DFT results

amorphous InGaZnO_x (In/Ga/Zn molar ratio 3/2/1), Zn atom (bonded to 4 O at 1.93 to 2.06 Å), quenched sample no. 4, free of defects; HSE06 on r2SCAN geometries (remark: such values missed their lab check; a learned potential made the glass); quadrupole coupling C_Q of ⁶⁷Zn 22.1 MHz
hydroxylated α-Al2O3(0001) surface bearing 15.3 bridging OH per nm², reaction O-H* + ZrBr4 → O-ZrBr3* + HBr (first ligand exchange), computational cell spanning 1.37 nm^2; HSE06-D3(BJ)//r2SCAN+rVV10 (remark: not checked against measurements); adsorption energy before reaction (negative if bound) -3.19 eV; reaction energy (from the separated reactants to the separated products) -1.69 eV; reaction energy (from the separated reactants to the separated products, at the best site found) -2.20 eV
Si(111)(2×2) + 7.8 Br/nm², adsorbed on the bare adatom–rest-atom surface, reaction Br(g) → Br(surface), in-plane supercell area: 1.53 nm2; HSE06//r2SCAN+rVV10 (remark: r2SCAN+rVV10 missed its lab check on metals; a rebuilt layer, which a real surface needn't reach); mean reaction energy (from zero up to this coverage) -3.26 eV
silanol-terminated SiO2 (α-cristobalite, (101) face) with 4.9 single ≡Si–OH sites per nm², surface O atom (bonded to Si, and to V of the adsorbate; 0.3 Å below the adsorbate-free surface's top heavy atom) beside the adsorbed product of the step O-VCl3* + H2O → O-VCl2(OH)* + HCl (earlier: VCl4 binds at O-H and loses Cl as HCl), surface coverage 0.61 nm⁻²; PBEsol ΔSCF on r2SCAN+rVV10 geometries (remark: its lab check passed, but had no case like this; the product may have lower forms); core-level O 1s binding energy (from the vacuum level of the adsorbate-free surface, calibrated to one measured line) 537.38 eV; core-level O 1s binding-energy shift (relative to the substrate's own line) -0.56 eV
the aqueous cleavage of the Sc-O bond of ScF2(H2O)-OSc(OH)2(H2O) (a cluster model of Sc2O3) by HF, 3 further explicit waters, etchant at 1 mol/L, a path on which the metal first binds the new group; ωB97M-V/C-PCM//B3LYP-D4 (remark: this method missed its lab check; the metal has fewer neighbors than in many solids, so may react far more easily than its film; the metal may hold too few waters; ωB97M-V's barriers on metals are below measured ones; forms with a further bridge, which can be much lower, were left out); Gibbs energy barrier at 25 °C (largest rise from the reactants or any minimum reached first) 49.3 kJ/mol; log10 of the Eyring rate per bond in s⁻¹ (25 °C, 1 mol/L of etchant) 4.2
TiO2 in I41/amd, anatase structure, in tension along [110], other stresses relaxed; DFT (r2SCAN) (remark: past the first instability in r2SCAN); volume change (at 22.5% tensile strain) 6.5 %; volume change (at 25% tensile strain) 7.6 %; volume change (at 27.5% tensile strain) 8.8 %; volume change (at 30% tensile strain) 10.2 %; volume change (at 32.5% tensile strain) 11.5 %; volume change (at 35% tensile strain) 13.0 %
a-In-Ga-O (cation ratio In:Ga = 3:1), O atom (bonded to 3 In and 1 Ga at 1.94 to 2.29 Å), quenched sample no. 6, free of defects; HSE06 on r2SCAN geometries (remark: such values missed their lab check; a learned potential made the glass); quadrupole coupling C_Q of ¹⁷O -1.72 MHz
In atom at the coincidence-site interface of the (0001) face of Ru with the Al-terminated (0001) face of α-Al2O3, one impurity atom per 0.76 nm², near-coincidence match of 3:1 surface cells, in-plane rotation 30°, misfit accommodated by straining Al2O3 -1.6% and -1.6%; DFT (PBEsol) (remark: the same calculation in r2SCAN missed its lab check; an idealized interface, with no sites tried inside the Al2O3; the cell's two interfaces act on each other across the thin layer; a lower structure may exist; a lower, rearranged form isn't counted); Rice-Wang change in the work of separation per solute atom (negative if embrittling) (solute on the Ru fracture surface) -2.71 eV
near-interfacial nitrogen vacancy in the Si3N4/GaN(1-100) system, distance to interface 2 = 5.2 Å, in a-Si3N4, Si coordination number 3; hybrid DFT (HSE06) (remark: one site in one model; a metastable level; its rebonding leaves an atom further out short of a bond; this method missed its lab check); transition level above valence band of amorphous Si3N4 (+2/+1) 1.33 eV; transition level below conduction band of amorphous Si3N4 (+2/+1) 3.11 eV
clean GaN(0001) with N adatoms, strained by −3.0% in its plane, reaction 2 N (adatoms) → N2(g) (desorption of a group V dimer) at two adatoms in neighbouring hollows (bare N and bare N), not counting the cost of moving one adatom there from the 2×2 pattern, 0.99 nm² cell; r2SCAN+rVV10 (remark: its electronic state is in doubt); zero-point correction to the activation barrier (from an intermediate) -0.06 eV
rutile TiO2 with 1 Ti replaced by B and 1 by Ta in a supercell of 16 formula units, stress-free P1 phase, most stable arrangement tested, ideal rutile frame with a ≤ b, single-domain state at fixed strain and 0 K; DFT (LDA) (remark: the same calculation in r2SCAN+rVV10 missed its lab check; the rutile cell can't hold a distortion that may lower it; the cell is polar, so this may be a frozen ferroelectric's response; undoped rutile TiO2 comes out much too soft); permittivity between fields of ±1 MV/cm (along c) 144; polarization induced by 1 MV/cm (along c, in the stiffer sense) 12.47 μC/cm²; energy density stored at 1 MV/cm (along c, in the stiffer sense) 5.93 J/cm³; polarization induced by 1 MV/cm (along c, in the softer sense) 12.86 μC/cm²; energy density stored at 1 MV/cm (along c, in the softer sense) 6.19 J/cm³
the sixth transition state in the aqueous cleavage of the Si-N bond of Si(OSiH3)(NH2)2-NHSiH3 (a cluster model of silicon oxynitride) by two HF, 3 further explicit waters, etchant at 1 mol/L, its parts already together, associative path; at this point: Si-N breaks; ωB97M-V/SMD//B3LYP-D4; Si-N Wiberg bond order (bond to the leaving group) 0.09; intrinsic atomic orbital charge on the central Si 1.87 e; intrinsic atomic orbital charge on the leaving N -1.01 e
conversion of surface-bound cyclo[CCH(O)CH2CH2CCHCH2CH2] to cyclo[CCCH2CH2CCH(O)CH2CH2] by O adatoms, with OH* as co-product, on Ir(100); harmonic transition-state theory on optB88-vdW//rev-vdW-DF2 (remark: the same calculation in rev-vdW-DF2 missed its lab check on barriers); log10 of the forward rate constant in s⁻¹ (200 °C, per site at unit coverages) 1.2; log10 of the forward rate constant in s⁻¹ (300 °C, per site at unit coverages) 3.2; log10 of the forward rate constant in s⁻¹ (400 °C, per site at unit coverages) 4.6; log10 of the backward rate constant in s⁻¹ (300 °C, per site at unit coverages) -0.6
(-111)-oriented monoclinic HfO2 after surface hydroxylation (2.3 × 10¹⁴ terminal and 2.3 × 10¹⁴ bridging OH groups/cm²), C atom (in C4H10Ga; bonded to 3 H and C; 2.0 Å above the adsorbate-free surface's top heavy atom) of the adsorbed product of the step O-H* + GaEt3 → O-GaEt2* + C2H6, surface coverage 0.76 nm⁻²; PBEsol ΔSCF on r2SCAN+rVV10 geometries (remark: its lab check passed, but had no case like this; the product may have lower forms); core-level C 1s binding energy (from the vacuum level of the adsorbate-free surface, calibrated to one measured line) 289.51 eV
amorphous In-Ga-Zn oxide (In:Ga:Zn = 3:1:1), O atom (of a hydroxyl; neighbours Zn at 1.94 Å (which has 4 O), In at 2.29 Å (5 O), In at 2.33 Å (6 O); H at 0.969 Å; 0.97 Å from the defect) at interstitial H (charge +1; as a hydroxyl; nearest metals Zn at 2.3 Å, Zn at 2.5 Å, In at 2.6 Å, In at 2.8 Å and In at 2.8 Å); HSE06 ΔSCF on r2SCAN geometries (remark: a learned potential made the glass; includes a lasting rearrangement of the glass; without the cell's charged background, about 0.2 eV higher per unit of positive charge); core-level O 1s binding-energy shift (relative to its element's mean in the defect-free film) 1.32 eV
amorphous In-Zn oxide (In:Zn = 5:1), O atom (bonded to 2 In and 1 Zn; to 3 In and 1 Zn without the defect; 3.21 Å from the defect) at an O vacancy with one H 2.8 Å away (charge -1; as H on metal; the missing O was bonded to 2 In and 1 Zn; the metals nearest to the vacant site are In at 1.8 Å, Zn at 1.9 Å, In at 2.5 Å, Zn at 2.7 Å and In at 3.6 Å); LAK on r2SCAN geometries (remark: such values missed their lab check; a learned potential made the glass; it may ionize in a larger cell; metals trap two of the electrons, and in HSE06 such forms are almost never as stable as charge +1); quadrupole coupling C_Q of ¹⁷O 3.24 MHz